Simulation summary

Compound	Space group	System	Method	Remark	Result	experiment
TaSTe	R3m, #160	-	r2SCAN+D3(BJ)	-	volume 23.2 Å3/atom	-
Ti₃ZrO₈	Cm, #8	-	GFN1-xTB (tight binding)	-	calculated minimum direct band gap 2.128 eV	-
HgCdSSe	P3m1, #156	+1% equibiaxial strain in (0001)	LDA	without LO-TO splitting	ω_max(Γ) 255 cm⁻¹	-
Zn5SSe3Te	Imm2	+3% biaxial strain in the (001) plane	GGA-PBEsol	-	harmonic average of the effective mass of holes over crystal directions 0.229 mₑ; energy difference ΔE with respect to the unstrained lattice 9.227 meV per atom; average in-plane stress (σ_xx + σ_yy)/2 (tensile > 0) 2.168 GPa	-
diamond cubic silicon	-	-	HSE	-	calculated band gap 1.21 eV	band gap = 1.11 eV (cubic)
Au₃InSe₂	Pmma, #51	-	PBEsol+D3(BJ)	doubtful: the average over energy may be far from the value at the Fermi level itself, and can even change the other way	density of electronic states g(E) within roughly 0.4 eV on either side of the Fermi level 0.275 states/eV per atom	-
TaNbCr3Mn	R3m	-	GGA-PBE	-	enthalpy of formation -0.10 eV per atom	-
Cu₂AgSb	F-43m, #216	at p = 2 GPa	SCAN	-	density of electronic states g(E) within roughly 0.2 eV on either side of the Fermi level 0.282 states/eV per atom; mean Fermi velocity ⟨v_F⟩ 6.283 10⁵ m/s	-